Calculated properties

## Bi₂SeS₂ (P2₁/m)
r2SCAN+D4 results
shear modulus: 14 GPa
Young's modulus: 36 GPa

## Ti₅B₆ (Cmmm)
r2SCAN results
shear modulus: 218 GPa
Young's modulus: 495 GPa

## KMg6AlGe3O13(OH)F (P-1)
r2SCAN results
shear modulus: 39 GPa
Young's modulus: 98 GPa

## Na₃LiDy₄Cu₂₄O₃₂ (Im3̄)
r2SCAN+U results
shear modulus: 50 GPa
Young's modulus: 137 GPa

## LaNbO₄ (I4₁/amd)
r2SCAN+rVV10 results
shear modulus: 35 GPa
Young's modulus: 95 GPa

## PtGe₃O₈ (C2/c)
r2SCAN results
shear modulus: 142 GPa
Young's modulus: 359 GPa

## AgFeS₂ (Pna2₁)
r2SCAN results
shear modulus: 16 GPa
Young's modulus: 44 GPa

## ZrNbTe₄ (P2/m)
r2SCAN+D4 results
shear modulus: 21 GPa
Young's modulus: 50 GPa